Compound	Symmetry	Case	Method	Remark	Result
m-HfO2 (011) slab in vacuum (P21/c, 8 cation layers)	-	adsorbate-free	r2SCAN+rVV10	not checked against measurements; the k-mesh can miss a band edge	electron affinity (from the bulk band edge, mean of both faces) 1.81 eV
reactant complex of the gas-phase abstraction Si(CH3)3(N(CH3)2) + OH → Si(CH3)3(N(CH2)(CH3)) + H2O	-	2S+1 = 2	r2SCAN-D4//ωB97X-D3(BJ)	not checked against measurements	enthalpy at 298 K relative to the separated reactants -57.5 kJ/mol
OH-terminated α-cristobalite SiO2(101) bearing 4.9 single Si–OH groups per square nanometer	-	C atom (in C3H7ClSi; bonded to 2 H and 2 C) of the adsorbed product of the step O-Si(nPr)Cl2* + H → O-Si(nPr)Cl* + HCl (earlier: Si(nPr)Cl3 binds at O-H and loses Cl as HCl), θ = 0.61 nm⁻²	r2SCAN ΔSCF on r2SCAN+rVV10 geometries	its lab check passed, but had no case like this; the product may have lower forms	core-level C 1s binding energy (from the vacuum level of the adsorbate-free surface, calibrated to one measured line) 290.35 eV
V_Si near the 4H-SiC/SiO2 interface, SiO2 on both polar faces	-	Si-terminated (0001) 4H-SiC/SiO2 interface 1, site 3.2 Å from it on the 4H-SiC side, bonded to 4 C	HSE06	one site in one model; the defect moves or rebonds away from this site	net spin moment (charge state +2) 0.00 μB; shortest distance across the vacancy, C-C (charge state +2) 1.51 Å
zinc-blende CdS	-	As_S	HSE06	a charge may not be stable; a further charge may be stable; not checked against measurements	highest stable charge 5 e
Ge(100)-(2×1), with one OH and one H on each dimer, and every OH on the same side of the row	-	reaction O-H* + SiH3(NiPr2) → O-SiH3* + HNiPr2 (first ligand exchange), 1.28 nm² cell	ωB97M-V//r2SCAN+rVV10 with a CCSD(T) cluster correction	not checked against measurements; the by-product is still bonded	reaction energy (from the separated reactants to the adsorbed products, before desorption) -0.59 eV
SiGe (space group F-43m) doped with 2.2×10²⁰ cm⁻³ Sn occupying 0.926% of the Si sublattice	-	chemically ordered alloy, periodic neutral impurities, r2SCAN lattice of the undoped host, spin-orbit coupling neglected	TASK on r2SCAN geometries	not checked against measurements	number of free carriers per dopant in the host's bands 0.00
gas-phase reaction Ti(N(CH3)2)2Cl2 → Ti(N(CH3)2)2Cl + Cl	-	-	r2SCAN-D4//PBE0-D3(BJ)	not checked against measurements	reaction enthalpy at 298 K 461.6 kJ/mol
unsaturated bond on a Si atom bonded to three N atoms, close to the interface of Si3N4 on the polar faces of GaN	-	5.1 Å into the amorphous Si3N4 from interface 2, the N face, (000-1), of GaN against Si3N4, total charge 0, reaction: Si• + H2 → Si-H + H	LC-ωPBE	one path at one site in one model; not checked against measurements	forward barrier 0.44 eV; reverse barrier 0.24 eV; reaction energy (final less initial state) 0.20 eV
β-Si3N4	-	Al_Si-C_Si pair, charge 0, C1 symmetry, local vibrational mode: the highest of 3	RPBE at r2SCAN's lattice	-	harmonic wavenumber 1314 cm-1
bare W(110) surface	-	tetrakis(dimethylamido)hafnium adsorbed on a full inhibitor layer of HCOOH (bound by HCOOH → CHO2* + ½ H2; 7.4 per nm²), less one molecule per cell,, supercell area of 1.48 nm²	optB88-vdW//r2SCAN+rVV10	not checked against measurements; a better pose may have been missed	molecular adsorption energy (negative if bound) -1.05 eV
gas-phase reaction CH3CHCH2 → CH2CH + CH3	-	-	CCSD(T)//PBE0-D3(BJ)	not checked against measurements	reaction enthalpy at 298 K 419.6 kJ/mol
gaseous SnCl2(O2CH)	-	name: dichloro(formato)tin	ωB97M-V//ωB97X-D3(BJ)	not checked against measurements	adiabatic ionization energy 7.92 eV
gas-phase dissociative ionization e⁻ + Sn(NHMe)(NEtMe) → Sn(NHMe)⁺ + NEtMe + 2 e⁻	-	-	r2SCAN-D4//ωB97X-D3(BJ)	not checked against measurements	thermochemical threshold energy at 0 K 9.00 eV
wurtzite-type GaN substituted with beryllium on 6.25% of the cation sites and compensating nitrogen vacancies on 2.08% of the nitrogen sites	-	zero stress, single Ga45Be3N47 SQS, homogeneous polarization switching via the nonpolar h-BN-like phase	r2SCAN+rVV10	-	volume per cation site (at the transition state) 21.84 Å³; c/a ratio (at the transition state) 1.421; calculated band gap (at the transition state) 0.87 eV
Rh(hfac)(CO)2 adsorbed on Rh(211)	-	hfac: hexafluoroacetylacetonate	detailed balance with unit sticking on optB88-vdW//rev-vdW-DF2	the same calculation in rev-vdW-DF2 missed its lab check on binding energies	log10 of the desorption rate constant in s⁻¹ (200 °C) -23.9; log10 of the desorption rate constant in s⁻¹ (300 °C) -16.7; log10 of the desorption rate constant in s⁻¹ (400 °C) -11.6
gaseous RhOBr2⁺	-	triplet, cation of: dibromooxorhodium	B2GP-PLYP-D3(BJ)//ωB97X-D3(BJ)	-	electronic energy of the quintet relative to the triplet 1.88 eV
wurtzite GaN	P63mc	P on N's site next to interstitial H, charge +1, atom: Ga with 2 N at 1.85 Å, 1 H at 1.90 Å and 1 P at 2.18 Å, 1.9 Å from the defect	PBEsol ΔSCF on r2SCAN geometries	such values missed their lab check, which had only other elements	core-level Ga 2p binding-energy shift (relative to the perfect crystal) 1.09 eV
an adlayer of (CH3)3CN on Al-terminated Al3Ta(110)	-	1.86 nm² cell	rev-vdW-DF2	not checked against measurements; the surface itself rearranges; at best metastable in rev-vdW-DF2; lies above a mixture of thinner and denser layers in rev-vdW-DF2; may be far too high, as forms that rebuild the surface were set aside	mean formation energy per adsorbate (4.8 per nm², against CH4(g), NH3(g) and H2(g)) 3.31 eV
*CH3C → *CH2C + *H on the Si/Ti-terminated Ti5Si3(0001) facet	-	-	optB88-vdW//rev-vdW-DF2	not checked against measurements; the program warned about an electronic state	reaction energy (each species adsorbed separately) -0.68 eV
zinc-blende GaP	-	Si_i, q = +2, defect density 1×10²⁰ cm⁻³, without phonon-carrier scattering	r2SCAN + T-matrix and Boltzmann transport	this method missed its lab check on dopants that give free carriers; the defect's scattering is probably a little low	mean phonon-defect scattering rate from the force-constant change alone (0.5 THz) 0.0029 ns⁻¹; mean phonon-defect scattering rate from the force-constant change alone (1 THz) 0.051 ns⁻¹; mean phonon-defect scattering rate from the force-constant change alone (1.5 THz) 0.44 ns⁻¹; mean phonon-defect scattering rate from the force-constant change alone (2 THz) 3.6 ns⁻¹; mean phonon-defect scattering rate from the force-constant change alone (3 THz) 71 ns⁻¹
amorphous WO3 slab with a surface OH density of 4.1 per nm², modeling the native oxide on tungsten	-	reaction butanal → C4H7O* + H* (by C-H scission), at a gas pressure of 10 Pa, in a 1.46 nm² simulation cell	transition-state theory on rev-vdW-DF2//r2SCAN+rVV10	this method missed its lab check on sticking probabilities; a higher saddle may lie on the way; an unconfirmed saddle; its electronic state is in doubt; one patch of a glass that a learned potential made; with estimated vibrations	log10 of the rate constant of the reaction from the adsorbed state in s⁻¹ (250 °C) -10.5
adsorbate-free hexagonal La2O3(0001)	-	surface O atom (bonded to 4 La; 1.0 Å below the adsorbate-free surface's top heavy atom) beside the adsorbed product of the step Hf(NMe2)4 → Hf(NMe2)3* + NMe2*, θ = 0.83 nm⁻²	HSE06 ΔSCF on r2SCAN+rVV10 geometries	its lab check passed, but had no case like this; the product may have lower forms; a little less sure, as it converged slowly	core-level O 1s binding energy (from the vacuum level of the adsorbate-free surface, calibrated to one measured line) 532.95 eV
In-Ga-Zn oxide (amorphous, 2:1:2 metal atomic ratio)	-	O atom (neighbours Ga at 1.86 Å (which has 4 O), Zn at 1.95 Å (4 O), Zn at 2.07 Å (2 O), In at 2.43 Å (6 O); 3.3 Å from the defect) at an O vacancy holding one H (charge -1; as H on metal; the missing O was bonded to 2 In and 2 Zn; nearest metals In at 2.2 Å, In at 2.2 Å, Zn at 2.5 Å, Zn at 2.9 Å and Zn at 3.0 Å)	r2SCAN	such values missed their lab check; a learned potential made the glass; it may ionize in a larger cell; metals trap two of the electrons, and in HSE06 such forms are almost never as stable as charge +1; includes a lasting rearrangement of the glass; the sign means little, as η is near 1	quadrupole coupling C_Q of ¹⁷O -1.84 MHz; field-gradient asymmetry η 0.94